First-principles data

| Crystal | Space group | System | Functional | Remark | Result |
|---|---|---|---|---|---|
| amorphous Ga-Zn oxide (Ga:Zn = 1:2) | - | O atom (neighbours Zn at 1.84 Å (which has 3 O), Zn at 1.98 Å (4 O), Zn at 2.00 Å (4 O), Zn at 2.02 Å (4 O); 3.3 Å from the defect) at an O vacancy (charge +2; the missing O was bonded to 4 Zn; nearest metals Zn at 2.4 Å, Zn at 2.5 Å, Zn at 2.7 Å, Zn at 2.8 Å and Zn at 3.2 Å) | r2SCAN | not checked against measurements; a learned potential made the glass; without the cell's charged background, about 0.2 eV higher per unit of positive charge; with the core hole its sign may differ | initial-state O 1s binding-energy shift (relative to its element's mean in the defect-free film) 0.64 eV; initial-state O 1s binding-energy shift (relative to the same atom without the defect) 0.41 eV |
| α-AlF3(01-12), six-coordinated site | - | ligand transfer F* + Ga(CH3)3 → CH3* + GaF(CH3)2, which hands CH3 to a top Al atom (originally bonded to 6 F), lateral cell area of 1.92 nm² | ωB97M-V//r²SCAN+rVV10 | r2SCAN+rVV10 missed its lab check on barriers; a higher saddle may lie on the way; a more strongly bound state lies off this path; the barrier may be largely the molecule's release from another site; the saddle may be that of another motion | overall barrier (largest rise from any state to a later one, desorption included) 2.29 eV |
| surface formed when 13.5 Cl atoms per nm² are added to clean Si(100) with p(2×2) dimer buckling | - | recoil ejection of SiCl3 from the surface, surface-normal impulse toward the vacuum on all of SiCl3, linked to the slab by 1 Si–Si bond, its Si located 1.88 Å below the uppermost atom, 1.18 nm² cell at 0 K | PBEsol on r²SCAN geometries | the same calculation in r2SCAN missed its lab check on differences between elements' cohesive energies | frozen-atom removal energy (to take neutral SiCl3 far away with every atom frozen) 2.75 eV |
| amorphous In-Ga mixed oxide with a molar In-to-Ga ratio of 3:1 | - | H atom (of a hydroxyl; nearest O at 0.979 and 1.89 Å; its O has Ga at 2.00 Å (which has 6 O), In at 2.14 Å (6 O)) at interstitial H (charge +1; as a hydroxyl; nearest metals Ga at 2.5 Å, In at 2.5 Å, Ga at 2.7 Å, In at 2.7 Å and Ga at 3.0 Å) | HSE06 on r²SCAN geometries | such values missed their lab check, which had only other elements; a learned potential made the glass; includes a lasting rearrangement of the glass | quadrupole coupling C_Q of ²H 0.250 MHz; field-gradient asymmetry η 0.10 |
| AlBrCl* → AlBr* + Cl* step on Al-terminated D0₂₃-ZrAl3(110) | - | - | optB88-vdW//rev-vdW-DF2 | the same calculation in rev-vdW-DF2 missed its lab check | activation barrier from the adsorbed reactant 0.28 eV |
| Ta substituting for Al at the Σ5 (310)[001] symmetric tilt grain boundary in θ-CuAl2 | - | substituting for Al 1.4 Å from the boundary plane, one solute atom per 0.91 nm² | r2SCAN | not checked against measurements | segregation energy from a substitutional site in bulk CuAl2 (negative if bound) -0.28 eV |
| titanium trialuminide | I4/mmm | Nb substitutional on Al, lowest of the nonequivalent sites, elemental-reference or zero-vacancy-energy bounds for the rich limits, equilibrium with other compounds disregarded | RPBE on r²SCAN geometries | not checked against measurements | solution energy (Ti-rich, Nb from bulk Nb) 0.03 eV; solution energy (Al-rich, Nb from bulk Nb) 0.55 eV |
| intermediate state in Zn-Se bond cleavage by HCl(aq) in ZnSe modeled as the cluster Zn(OH)(H2O)2-SeH | - | 3 further explicit waters, etchant at 1 mol/L, its parts already together, a path on which the metal first binds the new group; at this point: with the bond whole and a new group other than water on the metal | B3LYP-D4/C-PCM | - | Zn-Se distance (bond to the leaving group) 2.416 Å; Zn-Cl distance (new bond) 2.290 Å; angle between the new bond and the bond to the leaving group 128 degrees |
| aqueous conversion of [Ba(C3H2O4)(OH)(H2O)5]⁻ (distorted capped trigonal prismatic, singlet, ligand bound by 1 carboxyl O) to [Ba(C3H2O4)(OH)(H2O)3]⁻ (pentagonal bipyramidal, singlet, ligand bound by 3 carboxyl O) | - | balanced by liquid water; ligand, in any protonation state: malonate | r²SCAN-D4/SMD//B3LYP-D4 with no outer waters | not checked against measurements | standard Gibbs energy change at 25 °C 0.8 kJ/mol |
| homogeneous gas reaction in which Pt(CH3)2(CO) oxidatively adds HI to afford PtH(CH3)2I(CO) | - | - | ωB97X-D3(BJ) | a species has a lower, rearranged form | I-H distance (broken bond, in the product) 3.94 Å; I-H Mayer bond order (broken bond, in the product) 0.07; Pt-I distance (new bond in the product) 2.62 Å; Pt-I Mayer bond order (new bond in the product) 0.74; Pt-H distance (new bond in the product) 1.53 Å; Pt-H Mayer bond order (new bond in the product) 0.82 |
| vacant O site in amorphous In–Ga–Zn oxide (In:Ga:Zn = 1:2:1) | - | averaged across sites | HSE06 + transition-state theory with r²SCAN prefactors | a learned potential made the glass; not checked against measurements | log10 of the lowest-barrier hop's rate per second (charge +2, the vacancy moves, at 100 °C) 4.8 |
| Si0.5Ge0.5(100) with all dimers as OH–Si–Ge–H, alternating in orientation along the row | - | Si atom (in SiH3; bonded to 3 H, and to Si of the surface) of reacted Si2H6 (split into SiH3 (on Si) and H4OSi (with OH from the slab, with no bond to the surface)), at a coverage of 0.82/nm² | r²SCAN ΔSCF on r²SCAN+rVV10 geometries | its lab check passed, but had no case like this; one random arrangement of the alloy; other products may be lower | core-level Si 2p3/2 binding energy (from the vacuum level of the adsorbate-free surface, calibrated to one measured line) 104.48 eV; core-level Si 2p3/2 binding-energy shift (relative to the substrate's own line) 0.85 eV; initial-state part of the Si 2p3/2 shift (relative to the substrate's own line) -0.33 eV; final-state (screening) part of the Si 2p3/2 shift (relative to the substrate's own line) 1.18 eV |